Simulation summary

DFT-r2SCAN predicts that an O atom (bonded to 3 In and 1 Zn; to 3 In and 2 Zn without the defect; 3.16 Å from the defect) at an O vacancy (charge 0; the missing O was bonded to 2 In and 2 Zn; nearest metals In at 1.4 Å, Zn at 2.0 Å, Zn at 2.0 Å, Zn at 3.3 Å and Ga at 3.3 Å) in melt-quenched amorphous InGaZnO$_{4}$ (quench rate 270 K/ps) (remark: such values missed their lab check; a learned potential made the glass; the structure isn't a minimum in HSE06; includes a lasting rearrangement of the glass) has an oxygen-17 quadrupolar coupling C_Q of -1.79 MHz and an electric-field-gradient (EFG) asymmetry η of 0.84.